We ran r2SCAN with independent particles and rev-vdW-DF2's gap on InGa2Se3 [C2/m, #12] and found that its high-frequency dielectric constant ε∞ in the independent-particle approximation is 9.10 and its spread of the absorption onset energy E_onset between polarisations is 0.96 eV.